Computed values

Q: What does r2SCAN+rVV10 give for Pd2Se3 in R-3m (with the lattice vectors of Pd2Te3)?
A: The DOS within ~0.2 eV of EF is 0.663 states/eV per atom, the stiffness matrix element C11 is 26.81 GPa, the stiffness matrix element C12 is -6.18 GPa, the stiffness matrix element C13 is -25.81 GPa, the stiffness matrix element C33 is -25.94 GPa and the stiffness matrix element C44 is 4.62 GPa.

Task: estimate the DFT (PBEsol) result for YNi2B2C in I4/mmm (under +1.5% shear between [001] and [100]).
Answer: DOS within ~0.2 eV of EF 0.476 states/eV per atom, strain energy Es 0.465 meV atom⁻¹ and τ 0.939 GPa

Q: What does DFT (PBEsol) give for NiSi in P21/c?
A: The DOS within ~0.2 eV of EF is 0.439 states/eV per atom.

Task: estimate the DFT-LDA result for Mn2Ir3Zn in P4/mmm (with the lattice vectors of W2Ir3Zn).
Answer: DOS within ~0.2 eV of EF 1.091 states/eV per atom, spin polarisation in the vicinity of the Fermi level 12.30 % and maximum atom-resolved spin moment 0.989 Bohr magnetons